DFT results

r2SCAN meta-GGA run on silver(II) disulfate (AgS2O7) [P-1] finished: dω_max/dP = 7.5 cm-1/GPa, Grüneisen parameter of the highest-frequency mode = 0.15, minimum mode Grüneisen parameter γ_min (ω ≥ 50 cm-1) = -1.2, modulus of volume elasticity = 27 GPa
r2SCAN meta-GGA run on ZrRhSb [F-43m] finished: dω_max/dP = 2.9 cm-1/GPa, Grüneisen parameter of the highest-frequency mode = 2.09, minimum mode Grüneisen parameter γ_min (ω ≥ 50 cm-1) = 1.85, modulus of volume elasticity = 149 GPa